Within HISS, H interstitial in amorphous In-W-Zn-O (In:W:Zn = 3:1:2) (mean of the values at the individual sites) (remark: a learned potential made the glass; leaves out levels buried in the valence band, so may be too shallow) is found to have a filled Kohn-Sham level of H relative to the conduction band minimum, charge -1 of -3.44 eV. H at an interstitial site in amorphous In-Ti oxide (In:Ti = 5:1 at. ratio) (mean of the values at the individual sites) was studied in HSE06 (relaxed in HSE06) (remark: a learned potential made the glass; probably too shallow; leaves out levels buried in the valence band, so may be too shallow), where its filled Kohn-Sham level of H relative to the conduction band minimum, charge -1 equals -2.29 eV.